Nb2AlC MAX phase (P63/mmc), Pd substituting for Al, 1 in 8 / HSE06 / average DOS within approximately ±0.4 eV of the Fermi level: 0.346 states/eV per atom
Bi6Sb3AsSe4 (P1) / PBEsol / enthalpy of formation: -0.1 eV atom⁻¹
Ti2NbCN2 (I4/mmm), neutral Ti vacancy, 30-atom cell / HSE06 / average DOS within approximately ±0.4 eV of the Fermi level: 0.222 states/eV per atom
tetragonal Al5NbTi2 (100) surface (I4/mmm), 7.8 Å film / r2SCAN / workfunction: 4.3 eV
orthorhombic Ni5V3 (Pbam), neutral vanadium-on-Ni antisite (site 3 of 3), 32-atom cell / SG4 / average DOS within approximately ±0.4 eV of the Fermi level: 1.112 states/eV per atom
orthorhombic NbO5V (Pnma), Hf replacing Nb (Hf_{Nb}), 1 in 4 / r2SCAN / unit cell dimension a: 11.97 Å / b-axis length: 5.593 Å / unit-cell parameter c: 7.033 Å / avg. dopant–NN distance (6 neighbors): 2.060 Å / ΔV/V (per-atom volumes): 2.019 %
tetragonal InPd14Sb (P4/mmm), neutral Sb-on-Pd antisite (Sb_{Pd}) (site 2 of 5), 32-atom cell / r2SCAN / average DOS within approximately ±0.4 eV of the Fermi level: 0.820 states/eV per atom
trigonal C3HfNbV (11-20) surface (P3m1), 4.7 Å film / HSE12s / average DOS within approximately ±0.2 eV of the Fermi level: 0.250 states/eV per atom